[optB88-vdW//rev-vdW-DF2] the reaction Cu(P(CH3)3)(Cp)* → Cu(P(CH3)3)* + (Cp)* on Al/Cu-terminated θ-CuAl2(101) (remark: the same calculation in rev-vdW-DF2 missed its lab check; a bond is so stretched that an adsorbate may be little more than its pieces; the saddle has no imaginary mode on a rigid slab): forward activation barrier from the adsorbed reactant = 0.06 eV
[rev-vdW-DF2//r2SCAN+rVV10] bare SnO2 rutile (110), etch step SF4(g) → F (on 1 Sn) + SF3 (on 1 O) (SF4 breaking its S-F bond), supercell cross-section 1.29 nm² (remark: not checked against measurements; sensitive to the slab's thickness): E(product) − E(separated reactants) = -1.75 eV
[r2SCAN-D4//ωB97X-D3(BJ)] the gas-phase dissociative ionization e⁻ + Hf(NH2)2(NMe2)2 → Hf(NH2)2(NMe2) + NMe2⁺ (rearranged) + 2 e⁻ (remark: not checked against measurements): thermodynamic threshold energy at 0 K = 9.78 eV
[HSE06 at r2SCAN's lattice] o-hafnia (#29), (H_i + Ta_Hf) complex, q = -2, point group C1: length of the defect's H-Ta bond = 1.781 angstrom
[PBEsol on r2SCAN geometries] TaC (tantalum monocarbide) (#225), vacancy-assisted Rh migration, C-site species + V_C pair, chemical-potential range cut off by elemental precipitation or spontaneous vacancies, stability against other compounds not imposed (remark: the same calculation in r2SCAN missed its lab check; diffusion in real samples may be far faster): activation energy of diffusion with equilibrium vacancies, Ta-rich = 2.91 eV, activation energy of diffusion with equilibrium vacancies, C-rich = 3.34 eV
[r2SCAN] In2O3 in the amorphous phase, O atom (bonded to 3 In; 3.57 Å from the defect) at an O vacancy holding two H (charge 0; as two H on metals; the missing O was bonded to 4 In; nearest metals In at 2.1 Å, In at 2.2 Å, In at 2.4 Å, In at 2.9 Å and In at 3.9 Å) (remark: such values missed their lab check; a learned potential made the glass): NQCC C_Q for ¹⁷O = 5.55 MHz, quadrupolar asymmetry = 0.58
[optB88-vdW//rev-vdW-DF2] reaction WH2Cp2* + H* → WHCp2* + H2* on W(110) (remark: the same calculation in rev-vdW-DF2 missed its lab check; an adsorbate's ring lies on the surface, and has nearly left its metal; the barrier may be far too high, as the path may not begin at the reactant's lowest pose): E_act vs. separately adsorbed reactants = 1.88 eV
[transition-state theory with Eckart tunneling on ωB97M-V//ωB97X-D3(BJ)] gas-phase abstraction Cu(hfac)(vtms) + OH → Cu(Si(CH2)(CH3)2(CHCH2))(hfac) + H2O, hfac: hexafluoroacetylacetonate, vtms: vinyltrimethylsilane, SiC5H12 (remark: not checked against measurements; overstated, as the saddle lies below the reactants): log10 of the reaction efficiency k/k_coll at 100 °C in the high-pressure limit = -0.9, log10 of the reaction efficiency k/k_coll at 200 °C in the high-pressure limit = -1.7, log10 of the reaction efficiency k/k_coll at 300 °C in the high-pressure limit = -2.2, log10 of the reaction efficiency k/k_coll at 400 °C in the high-pressure limit = -2.5
[LC-ωPBE] near-interface Ge dangling-bond defect backed by one Ge and two Si at SiO2 on relaxed Si0.75Ge0.25(001), 1.4 Å into the Si0.75Ge0.25 from interface 1, total charge 0, reaction: Ge• + H2O → Ge-OH + H (remark: one path at one site in one model; the bonds that change differ from those named; the released atom ends up bonded, not free; the products have a lower arrangement; not checked against measurements): energy difference between final and initial states, E_f − Ei = 0.70 eV
[vdW-DF2] ZnEt₂ on the pristine IrO2(110) surface, molecular adsorption, coverage 0.83 nm⁻² (remark: the same calculation in r2SCAN+rVV10 missed its lab check; the thin slab distorts; at best metastable, as a reacted form is lower in r2SCAN+rVV10): energy of adsorption, negative when adsorption is favorable = -1.50 eV
[a collision-limit estimate on ωB97M(2)//PBE0-D3(BJ)] gas-phase reaction Ti(OH)(OMe)3 → Ti(OH)(OMe)2 + OMe (remark: not checked against measurements): common logarithm of an upper bound on the high-pressure-limit rate constant in s⁻¹ at 200 °C = -24.3
[LC-ωPBE-D3(BJ)/SMD//B3LYP-D4] the aqueous cleavage of the Si-Si bond of SiH2F-SiH3 (a cluster model of silicon) by NH2O⁻, 3 further explicit waters, etchant at 1 mol/L, associative path (remark: this method missed its lab check; rough, as its top isn't a saddle): largest free energy barrier at 25 °C measured from the reactants or any preceding on- or off-pathway minimum = 74.1 kJ mol⁻¹, per-bond log10 TST rate (rate in s⁻¹) for 1 M etchant at T = 25 °C = -0.2
[HSE06 on r2SCAN geometries] amorphous In-Ga-Zn-O (In:Ga:Zn = 3:2:1), O atom (bonded to 2 In and 1 Ga; to 3 In and 1 Ga without the defect; 2.51 Å from the defect) at an O vacancy holding one H (charge -1; as H on metal; the missing O was bonded to 1 In, 1 Ga and 1 Zn; nearest metals In at 1.9 Å, Ga at 2.0 Å, Zn at 2.4 Å, In at 2.5 Å and Ga at 3.0 Å) (remark: such values missed their lab check; a learned potential made the glass; it may ionize in a larger cell; metals trap two of the electrons, and in HSE06 such forms are almost never as stable as charge +1; includes a lasting rearrangement of the glass): NQCC C_Q for ¹⁷O = 2.87 MHz
[CCSD(T)//ωB97X-D3(BJ)] the gas-phase ion-pair formation e⁻ + NbCl5(OH2) → NbCl4(OH2)⁺ + Cl⁻ + e⁻ (remark: not checked against measurements): thermodynamic threshold energy at 0 K = 6.80 eV
[ωB97M-V//ωB97X-D3(BJ)] gas-phase ligand exchange Hf(N(CH3)2)3Cp + AlH3 → HfH(N(CH3)2)2Cp + AlH2(N(CH3)2) (remark: not checked against measurements): enthalpy of reaction at 298 K = -13.4 kJ mol⁻¹, ΔG_rxn (100 °C, 1 bar) = -20.0 kJ mol⁻¹, ΔG_rxn (200 °C, 1 bar) = -22.6 kJ mol⁻¹, ΔG_rxn (300 °C, 1 bar) = -25.4 kJ mol⁻¹, ΔG_rxn (400 °C, 1 bar) = -28.2 kJ mol⁻¹
[transition-state theory on CCSD(T)//PBE0-D3(BJ)] gas-phase reaction Rh(OAc)3 + H2 → RhH(OAc)2 + AcOH (remark: not checked against measurements; oxidative addition wasn't searched): log10(k′/s⁻¹), with k′ the pseudo-first-order rate constant at 100 Pa co-reactant and 200 °C = -3.0, log10(k′/s⁻¹), with k′ the pseudo-first-order rate constant at 100 Pa co-reactant and 300 °C = -1.5, log10(k′/s⁻¹), with k′ the pseudo-first-order rate constant at 100 Pa co-reactant and 400 °C = -0.5
[PBEsol on r2SCAN geometries] monoclinic HfO2(010) between W(110) electrodes with 5.6 more O per nm², O vacancy (1.9 Å into the monoclinic HfO2(010) from the electrode's outer plane; nearest its centre are Hf at 2.0 Å, Hf at 2.0 Å and W at 2.0 Å) in a stack (remark: atoms' shifts narrowly missed their lab check; one small model of the interface): initial-state Hf 4f core-electron binding energy shift (ΔCEBE) induced by the defect on one atom lying 2.0 Å from its centre, the lower in value of 2 classes at that radius = 0.13 eV, change in Hf 4f binding energy on introducing the defect (initial-state model, single atom, higher in value of 2 kinds of site 2.0 Å from the defect centre) = 0.29 eV, W 4f ΔBE due to the defect (initial state, single atom, r = 2.0 Å from the defect centre) = -0.42 eV, O 1s ΔBE due to the defect (initial state, single atom, r = 2.2 Å from the defect centre) = 0.46 eV, O 1s ΔBE due to the defect (initial state, single atom, r = 2.4 Å from the defect centre) = 0.25 eV, O 1s ΔBE due to the defect (initial state, single atom, r = 2.5 Å from the defect centre) = 0.24 eV
[r2SCAN+rVV10] SrTiO3(001) (tetragonal, TiO2-terminated), starting from the bare surface, with 2.5 O per square nanometre exchanged for 2 F apiece, 1.21 nm^2 surface supercell (remark: from a provisional projection): mean F-Sr ICOHP for added F bonded to 2 Sr and 2 Ti = -0.60 eV, ICOBI F–Sr bond order averaged over added F with 2 Sr and 2 Ti neighbors = 0.06, mean F-Ti ICOHP for added F bonded to 2 Sr and 2 Ti = -2.09 eV, mean fluorine–titanium bond order ICOBI for newly added fluorine bonded to 2 strontium and 2 titanium = 0.23
[LAK on r2SCAN geometries] amorphous Ga-Zn oxide (Ga:Zn = 5:1), Ga atom (with a share of the trapped electrons; neighbours O at 1.84, 1.86 and 1.89 Å; nearest metal Ga at 2.83 Å; 1.71 Å from the defect) at an O vacancy (charge 0; the missing O was bonded to 2 Ga and 1 Zn; nearest metals Zn at 1.6 Å, Ga at 1.7 Å, Ga at 1.7 Å, Ga at 3.2 Å and Ga at 3.7 Å) (remark: such values missed their lab check; a learned potential made the glass): ⁷¹Ga quadrupolar coupling constant C_Q = 19.9 MHz, quadrupolar asymmetry = 0.59
[r2SCAN+rVV10] β-Si3N4(0001) (NH2: 6.0/nm², NH: 6.0/nm²), reaction Al-N-H* + SiH2Cl2 → Al-N-SiH2Cl* + HCl (next cycle's ligand exchange; following N-H* + AlMe3 → N-AlMe2* + CH4 and then N-AlMe2* + NH3 → N-AlMe(NH2)* + CH4 and then N-AlMe(NH2)* + NH3 → N-Al(NH2)2* + CH4; the grafted Al is bonded to one N and two NH2 of the surface), slab area 1.50 nm² per cell (remark: not checked against measurements): binding energy of the reactant to the surface (negative if bound) = -1.37 eV, E_rxn (non-interacting reactants to non-interacting products) = -0.12 eV, ΔE (separated reactants → adsorbed products, before desorption) = -0.95 eV, desorption energy of the gas-phase product = 0.83 eV
[r2SCAN] NiSi2 (nickel disilicide) (#225), Al on Si's site near Si on Ni's site (remark: not checked against measurements; the real crystal may never be dilute in its defects): formation energy relative to the Al_Ni substitution = -0.67 eV
[rev-vdW-DF2//r2SCAN+rVV10] initially bare ZrN(100), after replacing 4.8 N per nm² by 3 F each, 0.84 nm² cell (remark: a rebuilt layer, which a real surface needn't reach): work function = 4.88 eV, ΔΦ relative to the unmodified surface = 2.16 eV
[HSE06] diamond cubic silicon, (Te_Si + B_Si) complex, spin-1/2 center with charge 0, near-Cs symmetry (remark: the cell is far too small for this state; sensitive to the k-mesh): combined contribution of all boron atoms to the net spin magnetisation = 0.05 electrons, combined contribution of all silicon atoms to the net spin magnetisation = 0.94 electrons, combined contribution of all tellurium atoms to the net spin magnetisation = 0.01 electrons
[r2SCAN] amorphous In-Ga oxide (In:Ga = 2:1), O atom (bonded to 1 In and 2 Ga; to 2 In and 2 Ga without the defect; 2.74 Å from the defect) at interstitial H (charge -1; as H on metal; nearest metals Ga at 1.6 Å, In at 2.1 Å, In at 2.6 Å, In at 3.2 Å and In at 3.5 Å) (remark: not checked against measurements; a learned potential made the glass; usually not the lowest form at this charge; without the cell's charged background, about 0.2 eV higher per unit of positive charge; with the core hole its sign may differ): initial-state O 1s binding energy relative to the average for oxygen in the defect-free film = -0.49 eV, change in the atom's initial-state O 1s binding energy on introducing the defect = -0.55 eV
[r2SCAN+rVV10] CaMgSi2O6 glass, one H2O molecule, at rest in the lowest-energy site of one cell, centered 2.38 Å from the nearest atom of the pristine glass, shortest contact H–O 1.68 Å (remark: a learned potential made the glass; bonds of the glass change; for the intact gas, which may also react with the glass): overall charge on the molecule by Bader partitioning = -0.04 e, largest bond distance within the molecule = 0.998 angstrom, greatest distance moved by any atom of the glass = 0.50 angstrom, ΔE_strain of the amorphous host = 0.22 eV
[PBEsol] antipolar orthorhombic (Pbca) ZrO2 co-doped with 6.25 cat.% Y and 6.25 cat.% V, zero stress, one Zr28Y2V2O64 special quasirandom structure (SQS) (remark: not checked against measurements): shortest edge length of the pseudo-cubic unit cell = 5.016 angstrom, intermediate pseudocubic lattice parameter = 5.071 angstrom, longest pseudocubic lattice parameter = 5.237 angstrom
[CCSD(T)//ωB97X-D3(BJ)] the gas-phase ligand exchange TiH2I2 + AlH3 → TiH3I + AlH2I (remark: not checked against measurements): enthalpy of reaction at 298 K = 57.8 kJ mol⁻¹
[r2SCAN on r2SCAN+rVV10 geometries] hydroxylated anatase TiO2(001), with 4.7 terminal OH per nm², surface O atom (bonded to O and 3 Ti; 1.8 Å below the adsorbate-free surface's top heavy atom) beside reacted F2 (split into 2 × F (on Ti)), coverage 0.78 per nm² (remark: the real surface's full reconstruction is left out; other products may be lower; less sure, as electrons probably drifted into a level that the hole pulls down): QTAIM charge of O in the presence of the core hole, including the hole's charge = -0.37 e
[HSE06] W on Si's site near the interface of SiO2 on Si(001) (model 3), 1.4 Å deep in the a-SiO2 layer measured from interface 2, bonded to 4 O (remark: one site in one model; shallow levels aren't counted): stable charge state q for EF = EV (Si) = 1 e, stable charge state at the Si CBM = 0.00 e
[HSE06] free-standing 2H-MoSe2 monolayer containing Cr_Mo beside V_Se (remark: a charge is only barely stable; such values missed their lab check): (+1/0) defect level above the top of the valence band = 0.11 eV, (+1/0) defect level below the bottom of the conduction band = 1.86 eV, (+1/0) transition level referenced to vacuum = -5.61 eV
[binary-encounter-Bethe (BEB) theory on G0W0 levels//ωB97X-D3(BJ)] gaseous Al(dmae), name: (2-dimethylaminoethoxo)aluminium (remark: not checked against measurements): electron kinetic energy at the ionisation cross-section peak (E_peak) = 70 eV
[HISS] As dangling bond (backed by one Al, one Ga and one In) with S in place of the As near the interface of Al2O3 on As-terminated In0.5Ga0.5As(001), 1.1 Å deep in In0.5Ga0.5As, interface 1, top As-terminated In0.5Ga0.5As(001)/Al2O3 interface (remark: one site in one model; shallow levels aren't counted): lowest-energy charge state over the entire In0.5Ga0.5As bandgap = 0.00 e